Compound, Symmetry, Case, Functional, Remark, Result
Lu5Pb3, "P63/mcm, No. 193", structure optimized with r2SCAN, PBEsol + Boltzmann transport with a constant mean free path, not checked against measurements, "transverse orbital magnetoresistance Δρ/ρ (averaged over three axes, with field times mean free path at 100 T nm) 3.0 %; transverse orbital magnetoresistance Δρ/ρ (averaged over three axes, with field times mean free path at 1000 T nm) 60 %; longitudinal orbital magnetoresistance Δρ/ρ (averaged over three axes, with field times mean free path at 100 T nm) 1.3 %; longitudinal orbital magnetoresistance Δρ/ρ (averaged over three axes, with field times mean free path at 1000 T nm) 20 %"
Sr-doped tetragonal (P42/nmc) ZrO2 with Sr on 3.12% of cation sites and compensating vacancies on 1.56% of O sites, -, "epitaxially strained to the (111) plane of the polar phase at +3% biaxial strain, in its own lowest-energy orientation, single Zr31SrO63 SQS", r²SCAN+rVV10, "this method missed its lab check; the tetragonal cell is distorted, and is tetragonal only on average", energy relative to the polar Pca21 film -3.8 meV per formula unit
Cl substitutional at the Se site of freestanding single-layer 2H-MoSe2, -, -, rev-vdW-DF2, -, most stable charge with Fermi level in mid gap 1 e
O elimination from cyclo[CH(O)CHCHCHCHCH]* to give C6H6* and O* on the (10-11) facet of Ru, -, -, rev-vdW-DF2, -, O-C distance in the transition state (breaking bond) 1.94 Å; magnitude of the transition state's imaginary frequency (rigid slab) 400 cm-1; net Bader charge on the adsorbate in the transition state -1.06 e; zero-point correction to the forward barrier -0.07 eV
"SiMe3(NHSiMe3) adsorbed on AlN(0001), with NH2 on three in four of the top Al atoms and NH3 on the rest", -, "adsorbed without dissociation, 1.00/nm²", r²SCAN+rVV10, the slab has an unscreened polarization field, net Bader charge on the adsorbate -0.02 e; vacuum level shift on adsorption 0.24 eV
amorphous HfO2 with 6.7 OH/nm², -, "reaction O-H* + HfCp2Me2 → O-Hf(C5H5)2Me* + CH4 (HfCp2Me2 = bis(cyclopentadienyl)dimethylhafnium) at a full inhibitor layer of butanethiol (bound by BuSH + OH* → C4H9S* + H2O; 3.3 per nm²), 1.19 nm² surface unit cell", optB88-vdW//r²SCAN+rVV10, "not checked against measurements; a spectator ligand has slipped on or left its metal; a surface atom is drawn up, over an unknown barrier; an unconfirmed saddle; one patch of a glass that a learned potential made", "transition-state energy (relative to the separated reactants) 1.31 eV; activation barrier (from the adsorbed state) 2.24 eV; shift of the transition-state energy by the inhibitor (inhibited less uninhibited surface, each at its best site) 1.77 eV"
"Ge(111), with one H on each top Ge atom", -, "etch step (*Ge)3GeH + HF(g) → (*Ge)2GeHF + *GeH (HF breaking the Ge-Ge back bond), 1.25 nm² cell", transition-state theory on rev-vdW-DF2//r²SCAN+rVV10, r2SCAN+rVV10 missed its lab check on barriers, "log10 of the rate of crossing the barrier in s⁻¹ (from the gas at 1 Torr, per free site, 25 °C) -24.2; log10 of the rate of crossing the barrier in s⁻¹ (from the gas at 1 Torr, per free site, 250 °C) -12.5; log10 of the rate of crossing the barrier in s⁻¹ (from the gas at 1 Torr, per free site, 600 °C) -6.1; log10 of the rate constant of crossing the barrier in s⁻¹ (from the adsorbed state, 25 °C) -17.6"
NaCl-type AlN with 8.33% Ca and 8.33% Zr substitution on the cation sublattice, -, "fully relaxed Al40Ca4Zr4N48 supercell, one special quasi-random structure", HSE06 on r²SCAN+rVV10 geometries, not checked against measurements, highest filled level relative to the wurtzite phase's (aligned at the anions) 0.23 eV; lowest empty level relative to the wurtzite phase's (aligned at the anions) -0.14 eV
gaseous SiF3, -, -, PBE0-D3(BJ), -, Si-F distance (centre to ligand) 1.581 Å; intrinsic atomic orbital charge on the central Si 1.63 e; Bader charge on the central Si 2.55 e
"the aqueous conversion of [Ce(HO2)2(OH)(H2O)4] (roughly square antiprismatic, doublet, ligand bound by 2 O and 1 OH, protonated at O and coordinated O) to [Ce(HO2)2(OH)(H2O)] (trigonal prismatic, doublet, ligand bound by 2 O and 2 OH, protonated at coordinated O ×2)", -, "balanced by liquid water; ligand, in any protonation state: peroxide", r²SCAN-D4/SMD//B3LYP-D4 with no outer waters, "not checked against measurements; Ce's f orbital was held fixed, which can move it by several kJ/mol", standard Gibbs energy change at 25 °C -7.4 kJ/mol
amorphous Ga2O3, -, "Ga atom (bonded to 4 O; to 5 O without the defect; 2.44 Å from the defect) at an O vacancy (charge +2; the missing O was bonded to 4 Ga; nearest metals Ga at 1.9 Å, Ga at 2.1 Å, Ga at 2.4 Å, Ga at 2.6 Å and Ga at 3.1 Å)", r²SCAN, such values missed their lab check; a learned potential made the glass, quadrupole coupling C_Q of ⁷¹Ga 14.2 MHz; field-gradient asymmetry η 0.38
SiGe (F-43m) with N on 3.12% of the Si sites (7.3×10²⁰ cm⁻³), -, "ordered alloy, periodic array of neutral dopants, at the undoped r2SCAN lattice, site symmetry -43m", r²SCAN, not checked against measurements, mean nearest-neighbor distance of N 2.142 Å; displacement of N from the lattice site 0.00 Å; mean nearest-neighbor distance of the replaced atom in the undoped host 2.402 Å